{"compound": "Ti2MoAl3", "space_group": "Cmmm", "method": "PBEsol", "longitudinal speed of sound in a polycrystal [km/s]": 6.927, "transverse speed of sound in a polycrystal [km/s]": 3.833, "elastic Debye temperature [K]": 511.5}
{"compound": "Zr-Pd-Hg-Au compound Zr₂Pd₄HgAu", "space_group": "#65", "method": "PBEsol", "longitudinal speed of sound in a polycrystal [km/s]": 4.666, "transverse speed of sound in a polycrystal [km/s]": 2.378, "elastic Debye temperature [K]": 310.7}